First-principles data

With TASK, we obtain for C on Si's site near the interface of nitrided SiO2 on the polar faces of 4H-SiC (3.9 Å into the 4H-SiC from interface 2, the C face, (000-1), of 4H-SiC against nitrided SiO2, at a site bonded to 4 C) (remark: one site in one model; the same calculation in HSE06 missed its lab check) a disproportionation energy U_eff for 2 D^q → D^(q+1) + D^(q−1), q = 0 of 3.73 eV and a disproportionation energy U_eff for 2 D^q → D^(q+1) + D^(q−1), q = -1 of -0.57 eV.